1. PtS [P42/mmc, tetragonal], In at the Pt position, 1/16 substitution: optB86b-vdW (remark: doubtful: it includes the strain energy of another functional's geometry) substitutional energy 0.10 eV
2. HfIrAl2 [Cmcm, orthorhombic], Au at the Ir position, 1/8 substitution: MACE-MPA-0 (machine-learned potential) substitutional energy 1.08 eV
3. NiAl2O4 [I41/amd, tetragonal], Pd at the Al position, 1/8 substitution: DFT-PBEsol substitutional energy 6.65 eV
4. Sn5Te6 [C2/m], Se substituting for Te (site 1 of 2), 1 in 18: DFT (LDA) (remark: doubtful: it includes the strain energy of another functional's geometry) substitutional energy -0.20 eV